We ran DFT (r2SCAN) on a v_V[0] center in K₂VFCl₄ in #123 (calculated in a cell of 32 atoms) and found that its total magnetic moment per cell is 3.035 μ_B and its maximum local spin moment is 0.926 μ_B.

When the (110) face of K₃NbO₂S₂ in #42 (slab thickness = 17.2 Å) is calculated with DFT (PBEsol), the specific surface energy is 0.3 J m-2.

We ran DFT (PBEsol) on InGa₅P₂As₄ in #6 and found that its Vickers hardness HV from an empirical formula is 6.366 GPa, its polycrystalline longitudinal sound velocity is 5.022 km/s, its transverse wave speed cT in a polycrystalline solid is 2.890 km/s and its Debye temperature from elastic wave velocities is 337.9 K.

We ran hybrid DFT (HSE06) on an In_Sn center in AgSnAsTe₃ in #11 (substitution level 1/4) and found that its theoretical largest spacing between adjacent energy levels near the Fermi level is 0.354 eV and its theoretical HOMO-LUMO gap is 0.000 eV.